DFT-r2SCAN gives a silicon dangling bond back-bonded to three nitrogen atoms near the interface of Si$_{3}$N$_{4}$ with the (1$\bar{1}$00) surface of GaN (4.5 Å from interface 1 on the amorphous Si$_{3}$N$_{4}$ side) (remark: one site in one model; shallow levels aren't counted) a stable charge from the valence band maximum to the conduction band minimum of GaN of 1 e.